{"formula": "copper", "sg": "Fm-3m, #225", "case": "substitutional Co-Ti pair (both on Cu sites), 108-site supercell, pair separation 3.60 Å, lattice-site separation 3.57 Å, 4 common host neighbors", "xc": "r²SCAN", "remark": "a lower filling of the d orbitals may be missing", "magnetic moment on the Co atom [μ_B]": 1.87, "magnetic moment on the Ti atom [μ_B]": 0.01}
{"formula": "platinum", "sg": "Fm-3m, #225", "case": "Co impurity on the (111) surface, fcc-site adsorption of atomic Co on the terrace, line density 1 per 8.3 Å of step, non-reconstructed (332) vicinal face with close-packed B steps (triangular risers), 12.8 Å terrace width", "xc": "LDA on rescaled PBEsol geometries", "magnetic moment on the Co atom [μ_B]": 2.0}